Calculations on an AgSSrTe$_{2}$Y(010) slab in Cmcm (film 21.4 angstroms in thickness) with hybrid DFT (HSE06) yield a calculated electronic band gap of 1.73 eV.
With SevenNet-l3i5 (machine-learned potential), we obtain for neutral antisite uranium on the antimony sublattice (U$_\text{Sb}$) in rocksalt SbU (supercell of 32 atoms, under antimony-rich conditions) a ΔE$_{f}$ of 3.00 eV.
Calculations on La substituting for Zr in ZrNbO4F in P2221 (1 in 4) with DFT (LDA) (remark: doubtful) yield a net spin magnetisation per cell of 0.457 Bohr magnetons and a maximum atom-resolved spin moment of 0.048 Bohr magnetons.
With r²SCAN-L, we obtain for Ni substituting for Al (next to 9 Al and 5 Ru) in Ru2Al3 in I4/mmm (1 in 27) an electronic density of states near the Fermi level (within about 0.4 eV) of 0.441 states/eV per atom.
With DFT (r2SCAN), we obtain for a niobium substitutional (Nb$_\text{Al}$) in hcp Al in P6$_{3}$/mmc (5.56% Nb-doped) (remark: doubtful: the k-mesh, or the interpolation on it, may be too coarse) an electronic density of states near the Fermi level (within about 0.4 eV) of 0.394 states/eV per atom.
With DFT (r2SCAN), we obtain for Br$_{4}$Cl$_{11}$Cs$_{16}$Se in C2/m a maximum atom-resolved spin moment of 0.870 Bohr magnetons.
With hybrid DFT (HSE06), we obtain for a neutral calcium vacancy (V$_\text{Ca}$) in AgAl$_{6}$Ca in P4/mmm (supercell size: 32 atoms, reference: pure elements) (remark: doubtful: it includes the strain energy of another functional's geometry) a ΔE$_{f}$ of 2.61 eV.
Calculations on an IrMgZn(110) slab in I4mm (film 17.8 angstroms in thickness) with r²SCAN+SOC yield an electronic density of states near the Fermi level (within about 0.2 eV) of 0.369 states/eV per atom.
With r²SCAN+rVV10, we obtain for CGe$_{4}$Sn$_{3}$ in P3m1 a formation energy of 0.37 eV per atom.
Calculations on a lead-on-gallium substitution (Pb$_\text{Ga}$) in Al$_{2}$GaPt$_{4}$Y in R$\bar{3}$m (1-in-4 replacement) with DFT-PBEsol yield an electronic density of states near the Fermi level (within about 0.4 eV) of 0.283 states/eV per atom.
With SevenNet-0 (machine-learned potential), we obtain for a neutral calcium vacancy (V$_\text{Ca}$) in CaCoRuSi$_{2}$ in I$\bar{4}$m2 (supercell size: 25 atoms, reference: pure elements) a ΔE$_{f}$ of 3.30 eV.
Calculations on Bi$_{3}$SbSc$_{4}$ in P2/c with DFT (r2SCAN) yield a formation energy of -0.93 eV per atom.
Calculations on a CuHf$_{5}$Zn$_{4}$(101) slab in P4/mmm (film 9.5 angstroms in thickness) with DFT (LDA) (remark: doubtful: it includes the strain energy of another functional's geometry) yield a surface formation energy of 2.62 J/m2.
With PET-OMat-S (machine-learned potential), we obtain for a neutral aluminum vacancy (V$_\text{Al}$) in AlZn$_{7}$ in P$\bar{6}$m2 (supercell of 48 atoms, under zinc-rich conditions) (remark: doubtful: it relaxed to a cell whose proportions differ from the given one's by over 8%) a ΔE$_{f}$ of 0.30 eV.
With DFT (r2SCAN), we obtain for Cl$_{2}$IK in P6$_{3}$/mmc a harmonic mean of the directional hole effective masses of 1.919 m_e.
With DFT (r2SCAN), we obtain for a neutral strontium vacancy (V$_\text{Sr}$) in Al$_{4}$AuGe$_{2}$Sr in R$\bar{3}$m (32 atoms/cell) an electronic density of states near the Fermi level (within about 0.4 eV) of 0.267 states/eV per atom.
Calculations on an As$_{2}$O$_{6}$Ra(10$\bar{1}$1) slab in P$\bar{3}$1m (film 7.0 angstroms in thickness) with hybrid DFT (HSE06) yield a calculated direct band gap of 5.053 eV.
Calculations on D019 Co$_{3}$W in P6$_{3}$/mmc with hybrid DFT (HSE06) yield an electronic density of states near the Fermi level (within about 0.4 eV) of 0.354 states/eV per atom, a spin polarisation near the Fermi level of 14.06 % and a maximum atom-resolved spin moment of 1.188 Bohr magnetons.
Calculations on a neutral aluminum vacancy (V$_\text{Al}$) in Al$_{2}$BiO$_{8}$Sb in Cmmm (24 atoms/cell) with DFT-PBEsol yield a calculated largest gap near E$_{F}$ of 1.020 eV and a calculated E$_{LUMO}$ − E$_{HOMO}$ of 0.000 eV.
Calculations on a sheet of MnPSe4 in C2/m (2 layers) with r²SCAN+rVV10 yield a net spin moment of 0.40 μB per atom.
With DFT (r2SCAN), we obtain for the (010) surface of Cs4IrO4 in C2/m (10.0 Å film) a ⟨d$_{NN}$⟩ of 2.335 Å, a separation of the film's two opposite outermost atomic planes of 9.161 Å and a closest atom–atom distance of 1.884 Å.
Calculations on a hafnium-on-titanium substitution (Hf$_\text{Ti}$) in Co$_{3}$Ru$_{3}$TiW in P$\bar{4}$m2 (1-in-4 replacement) with r²SCAN+rVV10+SOC yield an electronic density of states near the Fermi level (within about 0.4 eV) of 1.024 states/eV per atom.
Calculations on a (101) slab of Nb$_{2}$Ta$_{5}$ (thickness ≈ 10 Å, indexed as {710} in the underlying cubic cell, Ti substituted for the outermost Ta) with DFT (r2SCAN) yield an electronic density of states near the Fermi level (within about 0.2 eV) of 1.087 states/eV per atom.
Calculations on AgIn$_{2}$ in Fm$\bar{3}$m with hybrid DFT (HSE06) (remark: doubtful) yield an electronic density of states near the Fermi level (within about 0.4 eV) of 0.312 states/eV per atom.
With DFT-PBEsol, we obtain for SrNiO3 in R-3m an electronic density of states near the Fermi level (within about 0.4 eV) of 1.023 states/eV per atom, a spin polarisation near the Fermi level of -47.67 % and a maximum atom-resolved spin moment of 0.513 Bohr magnetons.
With DFT (r2SCAN), we obtain for an Al$_{3}$Co$_{2}$Ru(110) slab in P4/mmm (film 6.1 angstroms in thickness) (remark: doubtful: the cells may be in different spin or electronic states, so their differences needn't come from the stated change) an electronic density of states near the Fermi level (within about 0.2 eV) of 0.735 states/eV per atom.
With hybrid DFT (HSE06), we obtain for an Ag$_{3}$AsS$_{4}$(100) slab in I$\bar{4}$2m (film 11.3 angstroms in thickness) a ⟨d$_{NN}$⟩ of 2.288 Å, a separation of the film's two opposite outermost atomic planes of 11.54 Å and a closest atom–atom distance of 2.135 Å.
With r²SCAN+rVV10, we obtain for Si substituting for Se (site 2 of 4) in 4Hc-TaSe2 in P63mc (12.5% Si) an electronic density of states near the Fermi level (within about 0.4 eV) of 0.581 states/eV per atom.
Calculations on Sc substituting for Ni in Ni2B in I4/mcm (1 in 16) with DFT-PBEsol yield an electronic density of states near the Fermi level (within about 0.4 eV) of 0.564 states/eV per atom.
Calculations on a gold-on-rhodium substitution (Au$_\text{Rh}$) (site 1 of 2) in NbRh in Pmma (1-in-12 replacement) with DFT (r2SCAN) yield a cell parameter a of 13.73 Å, a unit-cell parameter b of 2.834 Å, a lattice parameter c of 4.856 Å, a doped-site bond distance d$_{avg}$, averaged over the 12 nearest neighbours of 2.831 Å and a volume change per atom of 0.660 %.
With DFT-PBEsol, we obtain for a CuNaTe$_{3}$Zr(001) slab in Pnma (film 16.3 angstroms in thickness) a surface formation energy of 0.33 J/m2.
Calculations on an AlMn$_{2}$Mo(110) slab in Fm$\bar{3}$m (film 6.2 angstroms in thickness) with PET-OMat-S (machine-learned potential) yield a surface formation energy of 2.31 J/m2.